DFT results

adlayer of acac on Al/Cu-terminated θ-CuAl2(101), 1.88 nm² cell, acac: acetylacetonate; optB88-vdW//rev-vdW-DF2 (remark: not checked against measurements; the surface itself rearranges); average formation energy per adsorbate at a coverage of 4.3 nm⁻², relative to gas-phase CH4, H2O and H2: 3.81 eV
adlayer of dmap on Ni/Si-terminated NiSi(010) (axes b < a < c), 1.16 nm² cell, dmap: 1-dimethylamino-2-propoxide; rev-vdW-DF2 (remark: not checked against measurements; a wider cell binds a lone adsorbate more strongly); coverage-dependent average formation energy per adsorbate, θ = 0.9 nm⁻², relative to CH4, H2O, NH3 and H2 in the gas phase: 2.33 eV
an adlayer of CH3C on Al/Cu-terminated η2-CuAl(001) (axes b < c < a), 1.23 nm² cell; optB88-vdW//rev-vdW-DF2 (remark: not checked against measurements; the surface itself rearranges; at best metastable in rev-vdW-DF2); E_form per adsorbate (mean, 9.7 nm⁻², reference states CH4(g), H2(g)): 2.75 eV
layer of adsorbed Al(CH3) on aluminum-terminated Ni2Al3 (10-11), supercell area of 1.21 nm²; optB88-vdW//rev-vdW-DF2 (remark: not checked against measurements); mean reaction energy per adsorbate for forming the adlayer from Al(s), CH4(g) and H2(g), at 10.8 nm⁻²: 0.40 eV
surface-bound Al(CH3) on the (100) facet of iridium, supercell area of 1.19 nm²; rev-vdW-DF2 (remark: not checked against measurements; a forced packing, past saturation); mean reaction energy per adsorbate for forming the adlayer from Al(s), CH4(g) and H2(g), at 10.9 nm⁻²: -1.51 eV; mean reaction energy per adsorbate for forming the adlayer from Al(s), CH4(g) and H2(g), at 11.8 nm⁻²: -1.18 eV; mean reaction energy per adsorbate for forming the adlayer from Al(s), CH4(g) and H2(g), at 13.4 nm⁻²: -0.48 eV
adlayer of RuCp on Al/Ru-terminated RuAl(110), supercell area of 1.01 nm²; r2SCAN+rVV10//rev-vdW-DF2 (remark: not checked against measurements; a forced packing, past saturation; the slab's lower magnetic state isn't used); mean reaction energy per adsorbate for forming the adlayer from Ru(s), CH4(g) and H2(g), at 4.9 nm⁻²: 6.63 eV
surface-bound SiH on the (100) facet of rhodium, supercell area of 1.16 nm²; rev-vdW-DF2; E_form per adsorbate (mean, 0.9 nm⁻², reference states SiH4(g), H2(g)): -2.55 eV; E_form per adsorbate (mean, 5.2 nm⁻², reference states SiH4(g), H2(g)): -2.66 eV; E_form per adsorbate (mean, 7.7 nm⁻², reference states SiH4(g), H2(g)): -2.63 eV; E_form per adsorbate (mean, 10.3 nm⁻², reference states SiH4(g), H2(g)): -2.44 eV; E_form per adsorbate (mean, 12.0 nm⁻², reference states SiH4(g), H2(g)): -2.23 eV; E_form per adsorbate (mean, 13.8 nm⁻², reference states SiH4(g), H2(g)): -2.01 eV